First-principles data

At the r2SCAN+rVV10 with HSE06 band edges level, cubic Ge (111) covered by tetragonal Sr₄P₂O (001) shows a valence-band edge of the film above that of the substrate of -1.30 eV and a conduction-band edge of the film above that of the substrate of -0.07 eV. At the HSE06 level, cubic CdSe (110) covered by cubic GaSb (110) shows a valence-band edge of the film above that of the substrate of 1.48 eV. At the r2SCAN+rVV10 with HSE06 band edges level, rhombohedral LaCuO₂ (011̄2) covered by hexagonal MgTe (101̄0) shows a valence-band edge of the film above that of the substrate of 0.53 eV and a conduction-band edge of the film above that of the substrate of -0.17 eV. According to r2SCAN+rVV10 with HSE06 band edges, orthorhombic InBr (110) covered by tetragonal ZrO₂ (100) has a valence-band edge of the film above that of the substrate of -2.97 eV and a conduction-band edge of the film above that of the substrate of 1.41 eV. At the r2SCAN+rVV10 with HSE06 band edges level, tetragonal SrMoO₄ (001) covered by antiperovskite Sr₃BiN (100) shows a valence-band edge of the film above that of the substrate of 4.69 eV and a conduction-band edge of the film above that of the substrate of 0.23 eV. At the r2SCAN+rVV10 with dielectric-dependent hybrid r2SCAN band edges level, chalcopyrite CuInTe₂ (001) covered by cubic AlSb (100), coincidence cell 3 (remark: not checked against measurements) shows a valence-band edge of the film above that of the substrate of -0.52 eV and a conduction-band edge of the film above that of the substrate of 0.38 eV. At the r2SCAN+rVV10 with HSE06 band edges level, cubic InP (110) covered by cubic GaSb (110) shows a valence-band edge of the film above that of the substrate of 1.08 eV. According to r2SCAN+rVV10 with HSE06 band edges, tetragonal Sr₃Ti₂O₇ (001) covered by cubic CdSe (100) has a valence-band edge of the film above that of the substrate of 0.95 eV and a conduction-band edge of the film above that of the substrate of -1.12 eV. At the r2SCAN+rVV10 with HSE06 band edges level, Fm-3m KBr(100) on P3121 Te(10-10) shows a valence-band edge of the film above that of the substrate of -2.20 eV and a conduction-band edge of the film above that of the substrate of 2.90 eV. According to r2SCAN+rVV10 with HSE06 band edges, pyrochlore Ca₂Ta₂O₇ (110) covered by cubic TiNiSn (110) has a valence-band edge of the film above that of the substrate of 2.26 eV and a conduction-band edge of the film above that of the substrate of -0.86 eV. At the r2SCAN+rVV10 with dielectric-dependent hybrid r2SCAN band edges level, cubic GaP (110) covered by tetragonal Ga₂AsP (100) [zincblende (110)] (remark: not checked against measurements) shows a valence-band edge of the film above that of the substrate of 0.36 eV and a conduction-band edge of the film above that of the substrate of -0.10 eV. At the r2SCAN+rVV10 level, cubic Si (110) covered by cubic AlAs (110) shows a valence-band edge of the film above that of the substrate of -0.58 eV. According to r2SCAN+rVV10 with HSE06 band edges, monoclinic Ta₂O₅ (100) covered by rhombohedral ZnSnF₆ (011̄2) has a valence-band edge of the film above that of the substrate of -1.53 eV and a conduction-band edge of the film above that of the substrate of 0.11 eV. According to r2SCAN+rVV10 with HSE06 band edges, tetragonal InGaAs₂ (100) [zincblende (110)] covered by tetragonal Na₂HgO₂ (110) has a valence-band edge of the film above that of the substrate of -2.23 eV and a conduction-band edge of the film above that of the substrate of 0.01 eV. According to r2SCAN+rVV10 with HSE06 band edges, tetragonal Ga₂AsP (001) [zincblende (100)] covered by tetragonal SnF₄ (001) has a valence-band edge of the film above that of the substrate of -6.07 eV and a conduction-band edge of the film above that of the substrate of -2.29 eV. According to HSE06, I-42d CuGaSe2(110) on F-43m AlAs(110) has a valence-band edge of the film above that of the substrate of 0.15 eV.